Computed values

Fluorine at the oxygen position in TlSbO3 (R-3, No. 148) (1 of 18 replaced) was studied in DFT (r2SCAN), where its total magnetic moment per cell equals 1 Bohr magnetons and its highest spin magnetic moment among all atomic sites equals 0.149 Bohr magnetons.
Neutral interstitial niobium in scandium tantalum niobium oxide Sc2TaNbO8 (P2, No. 3) (24-site supercell) was studied in DFT (LDA), where its total magnetic moment per cell equals 1 Bohr magnetons and its highest spin magnetic moment among all atomic sites equals 0.503 Bohr magnetons.
Within DFT (r2SCAN), S substituting for O (4-fold site) in GdNiO3 (Pnma) (1 in 24) (remark: doubtful) is found to have a total magnetic moment per cell of 64 Bohr magnetons.
Within r²SCAN+D3(BJ), As substituting for O in rutile SnO2 (P42/mnm) (6.25% As) is found to have a total magnetic moment per cell of 1 Bohr magnetons and a highest spin magnetic moment among all atomic sites of 0.441 Bohr magnetons.
Erbium at the aluminum position (4-fold site) in theta-alumina (1 of 24 replaced) was studied in DFT (PBEsol), where its total magnetic moment per cell equals 3 Bohr magnetons and its highest spin magnetic moment among all atomic sites equals 2.862 Bohr magnetons.
Antimony at the sulfur position (site 4 of 5) in Cd2Zn5S5Se2 (R3m, No. 160) (1 of 15 replaced) was studied in TASK, where its total magnetic moment per cell equals 1 Bohr magnetons and its highest spin magnetic moment among all atomic sites equals 0.256 Bohr magnetons.
A neutral cadmium vacancy in potassium cadmium fluoride KCd2F5 (Immm, No. 71) (32-site supercell) was studied in DFT (r2SCAN), where its total magnetic moment per cell equals 2 Bohr magnetons and its highest spin magnetic moment among all atomic sites equals 0.200 Bohr magnetons.
Within PBEsol+SOC, a neutral hydrogen vacancy in portlandite (CaH2O2) (45-site supercell) is found to have a total magnetic moment per cell of 0.999 Bohr magnetons, a highest spin magnetic moment among all atomic sites of 0.659 Bohr magnetons and a maximum absolute site-resolved orbital moment m_orb of 0.000 Bohr magnetons.
Rhenium at the indium position in delafossite silver indium oxide (R-3m, No. 166) (1 of 7 replaced) was studied in DFT (LDA) (remark: doubtful: the moment doesn't fit the electron count, so bands are partly filled on this k-mesh), where its total magnetic moment per cell equals 2.943 Bohr magnetons and its highest spin magnetic moment among all atomic sites equals 2.192 Bohr magnetons.
Within rVV10, phosphorus at the sulfur position (next to 3 Sn) in HfSnS2Se2 (C2/m, No. 12) (1 of 8 replaced) (remark: doubtful: it relaxed to a cell whose proportions differ from the given one's by over 8%) is found to have a total magnetic moment per cell of 0.937 Bohr magnetons and a highest spin magnetic moment among all atomic sites of 0.246 Bohr magnetons.
Within r²SCAN+D3(BJ), antimony at the selenium position in Ba3InSe4Br (Fmmm, No. 69) (1 of 16 replaced) is found to have a total magnetic moment per cell of 1 Bohr magnetons and a highest spin magnetic moment among all atomic sites of 0.293 Bohr magnetons.
Within r²SCAN+rVV10, gallium at the lead position in α-lead dioxide (Pbcn, No. 60) (1 of 8 replaced) is found to have a total magnetic moment per cell of 1.074 Bohr magnetons and a highest spin magnetic moment among all atomic sites of 0.480 Bohr magnetons.
A neutral thallium vacancy (3-fold site) in Tl2CuAsO4 (P2_1, No. 4) (32-site supercell) was studied in DFT (r2SCAN), where its total magnetic moment per cell equals 1 Bohr magnetons and its highest spin magnetic moment among all atomic sites equals 0.256 Bohr magnetons.
Hafnium at the copper position in triclinic copper tungstate (1 of 4 replaced) was studied in DFT (r2SCAN) (remark: not the ground state; doubtful: two programs disagree under PBEsol), where its total magnetic moment per cell equals 1 Bohr magnetons.
Within optB88-vdW, a neutral zinc vacancy (next to 3 S and 1 Se) in Mg2Zn3S4Se (Cm, No. 8) (30-site supercell) (remark: doubtful: the moment doesn't fit the electron count, so bands are partly filled on this k-mesh) is found to have a total magnetic moment per cell of 1.44 Bohr magnetons and a highest spin magnetic moment among all atomic sites of 0.288 Bohr magnetons.
Within DFT (LDA), Pd substituting for Ca in rock-salt CaO (Fm-3m) (1 in 16) is found to have a total magnetic moment per cell of 2 Bohr magnetons and a highest spin magnetic moment among all atomic sites of 1.140 Bohr magnetons.